Computed values

| crystal | symmetry | system | method | remark | isotropic ¹¹⁹Sn hyperfine coupling constant A<sub>iso</sub> [MHz] | axial component b of the tin-119 hyperfine tensor (A∥ = A<sub>iso</sub> + 2b) [MHz] |
|---|---|---|---|---|---|---|
| rutile tin(IV) oxide | P4<sub>2</sub>/mnm | Sn-site Cd, charge -1, spin 1/2, about C2h symmetry, nucleus: Sn with 6 O at 2.04 to 2.07 Å, 2.04 Å from the atom with the most spin, mean of 2 alike | DFT-HSE06 | the isotropic part lacks core polarization | 149 | -2.28 |